reaction Ru(Me-amd)2(CO)2* + H* → Ru(Me-amd)(CO)2* + HMe-amd* on Ru(10-15), HMe-amd: N,N'-dimethylacetamidine, Me-amd: N,N'-dimethylacetamidinate by harmonic transition-state theory on optB88-vdW//rev-vdW-DF2 (remark: the same calculation in rev-vdW-DF2 missed its lab check on barriers; a lower path, on which other bonds change too, may exist; only an estimate, as no saddle converged; further bonds break past the saddle) -> log10(kf/s⁻¹) at 200 °C, per site at unit coverages 1.9, log10(kf/s⁻¹) at 300 °C, per site at unit coverages 4.0, log10(kf/s⁻¹) at 400 °C, per site at unit coverages 5.5, log10(k_rev/s⁻¹) at 300 °C, per site at unit coverages -6.2
gas-phase reaction TiCp(OMe)3 + HF → TiF(OMe)3 + CpH by CCSD(T)//PBE0-D3(BJ) (remark: not checked against measurements) -> ΔH(298 K) of reaction -34.4 kJ/mol